Simulation summary

## HfGeZrTiO₈ in P2
PBEsol results
remark: doubtful
effective mass of electrons: 1.04 m₀

## lithium hexafluorobismuthate in R-3, neutral V_Li center, 32-atom cell, from the pure elements
PBE results
formation energy E_f: 7.66 eV

## strontium zincate in Pnma, (001) face, 16.9 Å film
PBEsol results
surface energy: 1.05 J/m2

## Ru3Sb in Pm-3m, neutral Ru vacancy, 32-atom cell, Sb-rich
r²SCAN results
formation energy E_f: 0.70 eV

## 1H-AlCaSi in P-6m2, (11-20) face, 4.2 Å film
r²SCAN results
density of states N(E) averaged over approximately EF ± 0.2 eV: 0.975 states/eV per atom

## FeSc₃Y₃SbP in Pm
LAK results
atomic volume: 23.5 Å3/atom

## MoTiSe₂Te₂ in P3m1, neutral V_Ti center, 24-atom cell
r²SCAN+rVV10 results
density of states N(E) averaged over approximately EF ± 0.4 eV: 0.277 states/eV per atom

## CoRuSi₂ in P2₁, (100) face, 9.1 Å film
PBEsol results
theoretical band gap: 0.00 eV

## perovskite potassium magnesium trifluoride in Pm-3m
r²SCAN+D3(BJ) results
effective mass of electrons: 0.52 m₀

## 1T-platinum(IV) selenide in P-3m1, Te_Se center, 1 in 18
r²SCAN+SOC results
remark: doubtful: it includes the strain energy of another functional's geometry
substitutional energy: 0.14 eV

## InBi₂SbS₆ in Cm
PBE+D3(BJ) results
remark: doubtful: the cell and its end members may not have kept one structure
energy of mixing ΔE_mix (reference states: BiSbS₃ and BiInS₃, both in space group Cm): -11.71 meV atom⁻¹

## columbite titania, substitutional vanadium impurity at the Ti site, 1 in 8
PBEsol results
net spin magnetic moment per cell: 1 μB
maximum site-projected spin moment: 0.633 μB

## PbTiS₂Se₂ in P3m1, substitutional vanadium impurity at the Pb site, 1 in 4
LDA results
remark: doubtful: it includes the strain energy of another functional's geometry
substitutional energy: -3.07 eV

## HfSSe in P2₁/m
HSE06@PBE results
theoretical band gap: 1.53 eV

## GaInSSe in P3m1, 2D form, 3 layers
HSE06@PBE results
remark: doubtful
ionization energy: 5.82 eV

## aluminum trichloride, 2D form
HSE06+D3(BJ) results
ionization energy: 8.97 eV